When InGaNAs (space group R3m) is calculated with PET-OMat-S (machine-learned potential), the lowest optical phonon at the zone centre (negative if imaginary) is 68.86 cm⁻¹.